Simulation summary

formula & space group & functional & bulk elastic modulus [GPa] & experimental value \\
\hline
Pb$_4$Te$_3$S & Pm$\bar{3}$m & DFT (PBEsol) & 48 & - \\
MgAl3B8 & P6/mmm & PET-MAD-S 1.6 (machine-learned potential) & 172 & - \\
SnSiO4 & Pnc2 & MACE-MPA-0 (machine-learned potential) & 137 & - \\
IrPtCo$_2$Ni$_4$Si$_8$ & Cm & MACE-MPA-0 (machine-learned potential) & 174 & - \\
Pt$_2$CoNiCu$_4$Al$_8$ & Fmm2 & MACE-MPA-0 (machine-learned potential) & 149 & - \\
Fe$_2$CoNi & Pmmm & EAM (force field) & 140 & - \\
Rb$_2$LiFeF$_6$ & P$\bar{3}$m1 & MACE-MPA-0+D3(BJ) (machine-learned potential) & 24 & - \\
MgZnSe$_2$ & P3m1 & MACE-MPA-0 (machine-learned potential) & 51 & - \\
Mo & - & r2SCAN meta-GGA & 272 & bulk modulus 264 GPa (bcc) \\
GaAl$_4$P$_5$ & I$\bar{4}$ & DFT (PBE) & 82 & - \\
Ba$_6$N$_2$BiAs & Fm$\bar{3}$m & PET-MAD-S 1.6+D3(BJ) (machine-learned potential) & 44 & - \\
NbVB$_4$ & Immm & PET-MAD-S 1.6 (machine-learned potential) & 221 & - \\